First-principles data

LuScGa2O6 [P-3] | DFT-PBEsol | volume 11.3 Å³/atom
Ti2Te3 [R-3], +3% biaxial strain in the (10-10) plane | DFT (r2SCAN) | volume 26.4 Å³/atom
ReB2 [P63/mmc, No. 194] | DFT-PBEsol | volume 8.8 Å³/atom
LaZnSi2 [P21/m, No. 11] | DFT (r2SCAN) | volume 20.0 Å³/atom
Cs4Na2SbP [P-6m2, No. 187] | r²SCAN0 | volume 41.8 Å³/atom
MgRuIn [Amm2, No. 38], -1.2% isotropic strain within the (001) plane | r²SCAN+D3(BJ) | volume 16.5 Å³/atom
CsDyO2 [R-3m] | DFT-PBEsol | volume 18.1 Å³/atom
Mo4VN4 [I4/m, No. 87] | SOGGA11 | volume 10.2 Å³/atom